DFT results

β-Si3N4(0001) with 6.0 NH2 and 6.0 NH per nm², band of the symmetric N-H stretch of weakly hydrogen-bonded NH2 bonded to Si (one mode per cell) at the reacting site before the step N-H* + SiHCl3 → N-SiHCl2* + HCl, 1.5 nm² cell; r²SCAN+rVV10 (remark: not checked against measurements); out-of-plane IR intensity per cell: 0.0 km/mol
aminated monoclinic-phase HfO2(001) surface with 3.8 nm⁻² bridging NH2 plus 3.8 nm⁻² bridging OH, band of the O-H stretch of hydrogen-bonded OH bonded to two Hf (one mode per cell) at the reacting site before the step N-H* + SiMe3(NMe2) → N-SiMe3* + HNMe2, lateral cell size 1.1 nm²; DFT (PBEsol) (remark: not checked against measurements); out-of-plane IR intensity per cell: 1.2 km/mol